Crystal	Space group	Functional	Static dielectric constant ε0
CaSc₂O₄ (calcium scandium oxide)	Cmcm	PBE0	19.6